Calculated properties

Crystal  Case  Theory  Remark  Result
low-density a-InGaZnO4 model with ρ = 5.53 g·cm⁻³  O atom (bonded to 1 In and 2 Ga at 1.82 to 2.20 Å), melt-quench model no. 1, without defects  r2SCAN with semicore states  such values missed their lab check; a learned potential made the glass  quadrupole coupling C_Q of ¹⁷O 6.35 MHz
low-cristobalite SiO2 (101) facet terminated by single silanols at 4.9/nm²  C atom (in C3H10N, which has no bond to the surface; bonded to 2 H, N and C) of reacted HNEtMe (turned into C3H10N (with H from the slab, with no bond to the surface)), surface concentration Γ = 0.61 nm⁻²  HSE06 ΔSCF on r2SCAN+rVV10 geometries  its lab check passed, but had no case like this; other products may be lower  core-level C 1s binding energy (from the vacuum level of the adsorbate-free surface, calibrated to one measured line) 292.17 eV